First-principles data

formula & space group & functional & N_3d(EF) of Sc in states/(eV·Sc atom) & N_4d(EF) of Ru in states/(eV·Ru atom) & N_4d(EF) of Rh in states/(eV·Rh atom) & N_4s(EF) of Ga in states/(eV·Ga atom) & N_4p(EF) of Ga in states/(eV·Ga atom) \\
\hline
ScRuRhGa & Pmmm, #47 & r²SCAN & 0.22 & 0.50 & 0.47 & 0.025 & 0.20 \\